PET-OMat-S (machine-learned potential) predicts that Rh5Ge3 (space group Cmmm) has a lowest optical phonon at the zone centre (negative if imaginary) of -65.12 cm⁻¹.